MoPAs (space group C2/m) by r2SCAN -> lattice constant a 8.801 Å, lattice constant b 3.258 Å, lattice constant c 7.608 Å, density 7.106 g/cm³, mean distance to the nearest neighbour 2.440 Å, β of the conventional cell 120.1 °